formula & space group & method & remark & highest phonon wavenumber at q = 0 (without LO–TO splitting) [1/cm] \\
\hline
RbB2F7 & Cm & r2SCAN+rVV10 & without LO-TO splitting & 1261 \\